We ran HSE06 hybrid DFT on Na2CdSiSe3S (Cm) and found that its average distance between each Se atom and its closest neighbour is 2.289 Å and its average distance between each S atom and its closest neighbour is 2.129 Å. When EuSeS (Cm) is calculated with DFT (PBEsol), the average distance between each Se atom and its closest neighbour is 2.531 Å and the average distance between each S atom and its closest neighbour is 2.494 Å.